Calculated properties

1. Ge₃Hf₄Mo (space group I4/mcm), (100)-oriented surface: r2SCAN meta-GGA specific surface energy 2.13 J m⁻²
2. Li2MgPd2 (space group P-3m1): r2SCAN meta-GGA formation energy per atom -0.35 eV per atom